Computed values

Cu2SnS3 in Cm, -1% uniaxial strain along [100]
functional: DFT-r2SCAN
distance from sulfur to the furthest atom in its first coordination sphere: 2.523 Å
average strain perpendicular to the loading direction: 0.359 %

ordered GeS₀.₁₂₅Se₀.₈₇₅ in Cm, no. 8, +2.4% biaxial strain in the (001) plane
functional: rev-vdW-DF2
distance from sulfur to the furthest atom in its first coordination sphere: 2.505 Å
strain perpendicular to the (001) plane: -0.963 %

Pb8SSe7 in Amm2, +1% uniaxial strain along [100]
functional: rev-vdW-DF2
distance from sulfur to the furthest atom in its first coordination sphere: 3.170 Å
average strain perpendicular to the loading direction: -0.062 %

InSbS4 in Cmmm
functional: DFT-PBEsol
distance from sulfur to the furthest atom in its first coordination sphere: 2.714 Å

tantalum tungsten sulfide TaW₃S₈ in Pmm2, no. 25, -2% biaxial strain in the (010) plane
functional: r2SCAN+D3(BJ)
distance from sulfur to the furthest atom in its first coordination sphere: 2.433 Å
strain perpendicular to the (010) plane: 0.631 %

MgZn5S6 in Cm, +3% uniaxial strain along [001]
functional: DFT-PBE
distance from sulfur to the furthest atom in its first coordination sphere: 2.471 Å
average strain perpendicular to the loading direction: -0.961 %

alpha-CoSO₄, -2.4% biaxial strain in the (100) plane
functional: DFT-r2SCAN
distance from sulfur to the furthest atom in its first coordination sphere: 1.494 Å
strain perpendicular to the (100) plane: 1.556 %

barium yttrium gallium sulfide Ba₂YGaS₅ in Cmc2₁, no. 36, -1% biaxial strain in the (010) plane
functional: DFT-PBEsol
distance from sulfur to the furthest atom in its first coordination sphere: 2.667 Å
strain perpendicular to the (010) plane: 1.260 %